metathesis reaction IrF6 + SiCl4 → IrClF5 + SiCl3F in the gas phase / ωB97M-V//ωB97X-D3(BJ) / Eckart tunneling correction factor for the highest transition state at 100 °C 1 / Eckart tunneling correction factor for the highest transition state at 200 °C 1 / Eckart tunneling correction factor for the highest transition state at 300 °C 1 / Eckart tunneling correction factor for the highest transition state at 400 °C 1
metathesis reaction SiCl4 + Al(CH3)3 → SiCl3CH3 + Al(CH3)2Cl in the gas phase / ωB97M-V//ωB97X-D3(BJ) / Eckart tunneling correction factor for the highest transition state at 100 °C 1 / Eckart tunneling correction factor for the highest transition state at 200 °C 1 / Eckart tunneling correction factor for the highest transition state at 300 °C 1 / Eckart tunneling correction factor for the highest transition state at 400 °C 1
gas-phase reaction MoF6 + SiH3NHSiH3 → Mo(N(SiH3)2)F5 + HF, second reactant: a molecular model of an imide bridge; surface modeled: silicon nitride / ωB97M-V//ωB97X-D3(BJ) / Eckart tunneling correction factor for the highest transition state at 100 °C 1.1 / Eckart tunneling correction factor for the highest transition state at 200 °C 1.1 / Eckart tunneling correction factor for the highest transition state at 300 °C 1 / Eckart tunneling correction factor for the highest transition state at 400 °C 1
gas-phase reaction MoF6 + C6H5OH → Mo(OC6H5)F5 + HF, second reactant: a molecular model of a phenolic hydroxyl; surface modeled: an oxidised carbon mask, or a resist / ωB97M-V//ωB97X-D3(BJ) / Eckart tunneling correction factor for the highest transition state at 100 °C 1.1 / Eckart tunneling correction factor for the highest transition state at 200 °C 1.1 / Eckart tunneling correction factor for the highest transition state at 300 °C 1 / Eckart tunneling correction factor for the highest transition state at 400 °C 1